Ta3Cr5 [P4/mmm]; WC; density of states within about 0.2 eV of the Fermi level: 0.619 states/eV per atom
MoNbSe2Te2 [#156]; optB88-vdW+SOC; density of states within about 0.2 eV of the Fermi level: 0.558 states/eV per atom; largest spin moment on one atom: 0.036 μB
PtNO2F6 [#65], external pressure of 1.5 GPa; optPBE-vdW; density of states within about 0.2 eV of the Fermi level: 0.691 states/eV per atom; spin polarisation near the Fermi level: -71.71 %; largest spin moment on one atom: 0.450 μB
Heusler InPd2Mg; LAK; density of states within about 0.2 eV of the Fermi level: 0.372 states/eV per atom; mean Fermi velocity: 9.956 10⁵ m/s
Al2AgPt2Ru [#115]; r2SCAN+SOC; density of states within about 0.2 eV of the Fermi level: 0.645 states/eV per atom
CaAgO2 [P4/mmm], on the lattice of SrAgO2; OFR2; density of states within about 0.2 eV of the Fermi level: 0.155 states/eV per atom; mean Fermi velocity: 8.278 10⁵ m/s
TiPt6Pd [P4/mmm], at 5 GPa; rMS-RPBEl; density of states within about 0.2 eV of the Fermi level: 0.870 states/eV per atom
Sn4Ni [#139], (001)-plane biaxial strain: +2.4%, cell clamped out of plane; optB88-vdW; density of states within about 0.2 eV of the Fermi level: 0.546 states/eV per atom; energy relative to the unstrained cell: 11.31 meV/atom; mean in-plane stress, positive in tension: 3.011 GPa
Pt3Se4Te2 [P3m1], at 2 GPa; r2SCAN+rVV10; density of states within about 0.2 eV of the Fermi level: 0.299 states/eV per atom
LaAgNiZn [R3m]; r²SCAN; density of states within about 0.2 eV of the Fermi level: 0.622 states/eV per atom; mean Fermi velocity: 4.477 10⁵ m/s
ZnCuYMg [#216]; WC; density of states within about 0.2 eV of the Fermi level: 0.555 states/eV per atom; mean Fermi velocity: 5.205 10⁵ m/s
ZnHfPtPd [F-43m]; GGA-PBEsol; density of states within about 0.2 eV of the Fermi level: 0.502 states/eV per atom; mean Fermi velocity: 5.771 10⁵ m/s; Drude plasma energy (mean over directions): 5.463 eV; resistivity times mean free path, ρλ (mean over directions): 10.08 10⁻¹⁶ Ω m²
CuCaSi3 [#107]; LDA; density of states within about 0.2 eV of the Fermi level: 0.205 states/eV per atom
Zn2Cu4Y [#139], (001)-plane biaxial strain: +0.75%; GGA-PBEsol; density of states within about 0.2 eV of the Fermi level: 0.462 states/eV per atom; energy relative to the unstrained cell: 1.189 meV/atom; mean in-plane stress, positive in tension: 1.761 GPa
SnSiC3 [#166], same cell size and shape as GeSiC3; optB88-vdW; density of states within about 0.2 eV of the Fermi level: 0.116 states/eV per atom
WTaGe [#129]; r2SCAN+SOC; density of states within about 0.2 eV of the Fermi level: 0.625 states/eV per atom